Simulation summary

Task: estimate the HSE06+SOC result for electron transport in SrPtGe [P213].
Answer: Seebeck coefficient at room temperature and a carrier concentration of 1e+18 cm⁻³ 6 uV/K, Seebeck coefficient at room temperature and a carrier concentration of 1e+19 cm⁻³ 6 uV/K, Seebeck coefficient at room temperature and a carrier concentration of 1e+20 cm⁻³ 6 uV/K and Seebeck coefficient at room temperature and a carrier concentration of 1e+21 cm⁻³ 6 uV/K

Q: What does r²SCAN give for Sr3Al3TaSi2O14 [P321]?
A: The wavenumber of the highest-lying longitudinal polar phonon is 1050 1/cm.

Task: estimate the r²SCAN+SOC result for electron transport in ZnSnSbAs [Cc] (remark: The undoped crystal's own electrons and holes change the coefficient by 10 μV/K or more up to 10¹⁸ per cm³ at 600 K and up to 10¹⁹ at 900 K, and the second set's often at heavier doping and lower temperature too. Those values hang on the gap, and on giving electrons and holes the same relaxation time. r2SCAN usually makes a gap too narrow. HSE06 gives these bands a gap of 0.45 eV).
Answer: Seebeck coefficient at room temperature and a carrier concentration of 1e+18 cm⁻³ -84 uV/K, Seebeck coefficient at room temperature and a carrier concentration of 1e+19 cm⁻³ -82 uV/K and Seebeck coefficient at room temperature and a carrier concentration of 1e+20 cm⁻³ -69 uV/K

Task: estimate the r²SCAN+U result for ZnCo3O7 [R-3] (T = 600 K).
Answer: cubic anharmonic force as a percentage of the harmonic force at classical thermal displacements 19, four-phonon share of heat-carrying phonon scattering in per cent 9 and coherence contribution to lattice thermal conductivity in percent 8

Task: estimate the r²SCAN result for Bi2ZnPdO6 [R3].
Answer: single-crystal elastic constant C11 206 GPa, single-crystal elastic constant C12 135 GPa, single-crystal elastic constant C13 69.3 GPa, single-crystal elastic constant C33 137 GPa, single-crystal elastic constant C44 39.5 GPa and single-crystal elastic constant C14 14.2 GPa

Q: What does r²SCAN+SOC give for electrons in CuScOSe [P4/nmm] (remark: The undoped crystal's own electrons and holes change the coefficient by 10 μV/K or more up to 10¹⁸ per cm³ at 900 K, and the second set's often at heavier doping and lower temperature too. Those values hang on the gap, and on giving electrons and holes the same relaxation time. r2SCAN usually makes a gap too narrow. HSE06 gives these bands a gap of 2.19 eV)?
A: The Seebeck coefficient at 600 K and a carrier concentration of 1e+18 cm⁻³ is -773 uV/K, the Seebeck coefficient at 600 K and a carrier concentration of 1e+19 cm⁻³ is -574 uV/K, the Seebeck coefficient at 600 K and a carrier concentration of 1e+20 cm⁻³ is -376 uV/K and the Seebeck coefficient at 600 K and a carrier concentration of 1e+21 cm⁻³ is -180 uV/K.

Task: estimate the r²SCAN+U+rVV10 result for NiCo3O8 [R-3m] (T = 600 K).
Answer: median mean free path (MFP) of heat-conducting phonons 55 nm, median group velocity of heat-carrying phonons 5.0 km s⁻¹ and κ-weighted median phonon relaxation time 9.3 ps

Task: estimate the PBEsol+SOC result for ω-hafnium metal.
Answer: energy below which phonons contribute half of the electrical resistivity at 77 K 10 meV

Q: What does r²SCAN+rVV10 give for Sr4As2O [I4/mmm]?
A: The percent change in lattice parameter a per 1% change in volume is 0.32 and the percent change in lattice parameter c per 1% change in volume is 0.36.

Q: What does r²SCAN give for InSiP3 [Pnma]?
A: The rms atomic displacement of indium per Cartesian direction at 0 K is 0.043 Å, the rms atomic displacement of silicon per Cartesian direction at 0 K is 0.048 Å and the rms atomic displacement of phosphorus per Cartesian direction at 0 K is 0.048 Å.

Task: estimate the HSE06 result for the Se 3d5/2 core level of PdSeO3 [P21/m].
Answer: core-electron binding energy (CEBE) measured from the VB top 56.26 eV

Task: estimate the HSE06+SOC result for holes in LaP7 [P21/c].
Answer: Seebeck coefficient at room temperature and a carrier concentration of 1e+18 cm⁻³ 616 uV/K, Seebeck coefficient at room temperature and a carrier concentration of 1e+19 cm⁻³ 418 uV/K, Seebeck coefficient at room temperature and a carrier concentration of 1e+20 cm⁻³ 230 uV/K and Seebeck coefficient at room temperature and a carrier concentration of 1e+21 cm⁻³ 76 uV/K